First-principles data

compound; symmetry; theory; remark; result; lab value
AmTe; Fm-3m; r2SCAN+rVV10; -; "magnetisation 1.23 T; spin polarisation at Fermi level 82 %"; -
hexagonal AlTa4C2S; P-6m2, #187; r2SCAN; -; "colour CIELAB (L*) 77; colour CIELAB (a*) 6; colour CIELAB (b*) 8; colour CIELAB (C*) 10"; -
monoclinic C18H14ClNO3; P21, #4; r2SCAN+rVV10; -; "energy above hull 234 meV/atom; cohesive energy 5.21 eV/atom; density 1.51 g/cm³"; -
tetragonal Y2PtAl8 intermetallic; P4/mmm, #123; r2SCAN; -; "states at the Fermi level per eV per atom of its element (Y 4d) 0.44; states at the Fermi level per eV per atom of its element (Pt 5d) 0.13; states at the Fermi level per eV per atom of its element (Al 3p) 0.19"; -
orthorhombic lanthanum ruthenium boride LaRu2B6; Immm, #71; r2SCAN; -; "plasma frequency 3.81 eV; rms Fermi velocity 4.07 ×10⁵ m/s; resistivity times mean free path 15.6 ×10⁻¹⁶ Ω m²; lowest plasma frequency 3.15 eV; highest plasma frequency 4.73 eV; resistivity times mean free path along best axis 10.8 ×10⁻¹⁶ Ω m²"; -
orthorhombic NbCoIr2 intermetallic; Cmcm, #63; r2SCAN; metallic, and in good metals electrons carry most of the heat; "bulk over shear modulus 1.94; longitudinal sound speed 5.43 km/s; transverse sound speed 3.00 km/s; mean sound speed 3.34 km/s; Debye temperature 412 K; minimum lattice thermal conductivity 1.1 W/(m K)"; -
Ca2CuTeO6; P21/c; r2SCAN; -; sizes of spin moments (with spin-orbit coupling, Cu) 0.68 μB; -
Ti3Cu4Ge4; Immm; r2SCAN; -; states at the Fermi level 0.37 per eV per atom; -
monoclinic yttrium rhodium carbide Y8Rh5C12; C2/m, #12; r2SCAN; -; bulk modulus 116 GPa; -
rhombohedral thallium silver indium fluoride Tl2AgIn3F12; R-3m, #166; r2SCAN; -; electron effective mass 1.80 electron masses; -
Zr2NiIr; Pmn21; r2SCAN; -; "elastic constant (C44) 31.2 GPa; elastic constant (C55) 58.0 GPa; elastic constant (C66) 59.1 GPa"; -
orthorhombic lanthanum lutetium oxide LaLuO3; Pnma, #62; r2SCAN; -; "hole mass (along a) 1.4 m_e; hole mass (along b) 2.3 m_e; hole mass (along c) 2.7 m_e"; -
trigonal SrCl2·6H2O; P321, #150; r2SCAN+rVV10 shifted to the HSE06 gap; -; "onset of direct absorption at 1 per μm 6.59 eV; calculated onset above band gap 0.09 eV; onset of direct absorption at 10 per μm 7.44 eV; direct absorption at 589 nm 0.00 per μm; efficiency of an ideal solar cell 0.5 μm thick by direct absorption 0.0 %"; -
tetragonal barium zinc germanide BaZn6Ge2; P4/mmm, #123; r2SCAN; -; "interband ε2 (3 eV) 23; interband ε2 (5 eV) 3.9"; -
Pd2PtBi2; R-3m; r2SCAN; -; states at Fermi level with spin-orbit coupling 0.46 per eV per atom; -
orthorhombic titanium tin tantalum oxide Ti2SnTaO8; Cmmm, #65; HSE06; -; sizes of the largest moments within atomic spheres (Ti) 0.34 μB; -
tetragonal Zr3Mn2In intermetallic; P4/mmm, #123; r2SCAN; -; resistivity times mean free path along worst axis 72.8 ×10⁻¹⁶ Ω m²; -
orthorhombic LaPd5Al2 intermetallic; Immm, #71; r2SCAN; -; "unscreened plasma energy of free electrons 4.34 eV; least unscreened plasma energy over polarisations 3.61 eV; lowest plasmon 22.56 eV; plasmonic quality −ε1/ε2 at 633 nm 0.08; sunlight absorbed by an opaque piece 40 %; daylight through a 10 nm film 21 %"; -
monoclinic LaMg9Pd3 intermetallic; C2/m, #12; r2SCAN; -; resistivity times mean free path along worst axis 21.0 ×10⁻¹⁶ Ω m²; -
orthorhombic BaAg2ZnAl intermetallic; Imm2, #44; r2SCAN; -; "electrons per atom (filled shells, Al 3p) 2.9; band centre from the Fermi level (filled shells, Al 3p) -2.15 eV"; -
triclinic C10H14N2O4S; P-1, #2; r2SCAN+rVV10; -; "elastic constant (C24) -3.5 GPa; elastic constant (C25) -2.5 GPa; elastic constant (C26) 6.3 GPa; elastic constant (C34) -4.2 GPa; elastic constant (C35) 3.2 GPa; elastic constant (C36) -3.5 GPa"; -
tetragonal lead zirconium oxide PbZrO3; P4mm, #99; r2SCAN shifted to the HSE06 gap; -; "refractive index at long wavelengths 2.30; electronic permittivity 5.27; refractive index at 589 nm 2.38; birefringence at long wavelengths 0.022; birefringence at 589 nm 0.023; Abbe number 23"; PbZrO3 (Pbam): refractive index 2.16 (at 589 nm, least principal value), electronic permittivity 4.8
orthorhombic La3Co2Zn3 intermetallic; Cmcm, #63; r2SCAN; -; "mean Bader charge (La) 1.19 e; mean Bader charge (Co) -0.78 e; mean Bader charge (Zn) -0.66 e"; -
triclinic C8H8BrN3O2S; P-1, #2; r2SCAN with spin–orbit coupling; -; "valence spin splitting 0.00 meV; valence spin splitting coefficient α 0.00 eV Å; conduction spin splitting 0.00 meV; conduction spin splitting coefficient α 0.00 eV Å"; -
orthorhombic calcium rhodium germanide CaRhGe2; Cmcm, #63; r2SCAN; -; resistivity times mean free path along worst axis 20.8 ×10⁻¹⁶ Ω m²; -
Fe5NiPt4; Pmmm; r2SCAN; -; "sizes of spin moments (with spin-orbit coupling, Ni) 0.85 μB; sizes of spin moments (with spin-orbit coupling, Pt) 0.41 μB; net spin moment (with spin-orbit coupling) 17.99 μB per formula unit"; -
orthorhombic copper gold germanide Cu4AuGe; Imma, #74; r2SCAN; -; states at Fermi level with spin-orbit coupling 0.32 per eV per atom; -
Ta3Co20B6; Fm-3m; r2SCAN; -; formation energy -0.23 eV per atom; -
tetragonal magnesium platinum antimonide MgPt5Sb; P4/mmm, #123; r2SCAN; -; "colour CIELAB (L*) 85; colour CIELAB (a*) -2; colour CIELAB (b*) 0.00; colour CIELAB (C*) 2"; -
monoclinic potassium sodium scandium chloride K2NaScCl6; P21/c, #14; r2SCAN+rVV10; -; "electron mass (at 8° from the normal to the ab plane) 10 m_e; electron mass (along b) 12 m_e; electron mass (at 8° from a) 21 m_e"; -
trigonal silver chromium oxide Ag2CrO2; P-3m1, #164; r2SCAN+U; -; "unscreened plasma energy of free electrons 3.88 eV; least unscreened plasma energy over polarisations 2.20 eV; lowest plasmon 2.23 eV; width of clear window above plasmon 0.00 eV; sunlight absorbed by an opaque piece 55 %; daylight through a 10 nm film 81 %"; -
trigonal rubidium nickel chromium chloride RbNiCrCl6; P312, #149; HSE06; -; calculated least direct gap 4.16 eV; -